According to DFT (r2SCAN), tetragonal AuAg2 in #139 has a mean atomic volume of 17 Å^3/atom.
According to DFT (r2SCAN), tetragonal Sn2Pd9V in #123 has a mean atomic volume of 16 Å^3/atom.